crystal & symmetry & case & functional & remark & result & observed \\
\hline
ScLuSe$_{2}$O$_{6}$F$_{2}$ & No. 6 & - & HSE06 hybrid DFT & - & formation energy -2.4 eV per atom & - \\
B3PAsSb & P3m1 & - & r2SCAN meta-GGA & - & density 4.983 g/cm³; mean distance to the nearest neighbour 2.040 Å; lattice constant a 3.443 Å; lattice constant c 8.445 Å; mean distance from the B site to its 4 nearest neighbours 2.111 Å & - \\
Ti$_{2}$WO$_{6}$ & No. 5 & - & BLYP & - & density of states within about 0.4 eV of the Fermi level 0.525 states/eV per atom; spin polarisation near the Fermi level 7.81 %; largest spin moment on one atom 0.519 μB & - \\
Mg4SnTe5 & I4/mmm & - & r2SCAN meta-GGA & - & lowest optical phonon at the zone centre (negative if imaginary) 38.04 cm⁻¹ & - \\
GaInLu$_{4}$N$_{6}$ & No. 10 & - & PET-OMat-S (machine-learned potential) & - & formation energy -1.2 eV per atom & - \\
Ag1 As1 Ga2 Te2 & No. 119 & - & DFT (PBEsol) & - & bulk modulus 54 GPa & - \\
AgRu$_{4}$Nb$_{3}$ & No. 139 & - & HSE06 hybrid DFT & - & lowest optical phonon at the zone centre (negative if imaginary) 108.3 cm⁻¹ & - \\
delafossite CuYO$_{2}$ & No. 166 & +1% (11$\bar{2}$0) biaxial strain & DD-RSH-CAM+SOC & - & calculated band gap 5.0 eV & unstrained CuYO2 (phase not stated): optical gap = 3.5 eV \\
LaCaSi$_{2}$ & No. 38 & - & r2SCAN meta-GGA & - & volume 25 Å³ per atom & - \\
SnMgN$_{2}$ & No. 156 & - & r2SCAN meta-GGA & without LO-TO splitting & highest zone-center phonon 674 cm⁻¹ & - \\
Al$_{2}$RhRu$_{2}$Ti & No. 65 & uniaxially strained by +2.4% along [010] & HSE06 hybrid DFT & - & density of states within about 0.2 eV of the Fermi level 0.240 states/eV per atom; energy relative to the unstrained cell 7.241 meV/atom; uniaxial stress, positive in tension 7.208 GPa & - \\
SnPtS$_{2}$Se & No. 12 & - & optB88-vdW & - & volume 26 Å³ per atom & - \\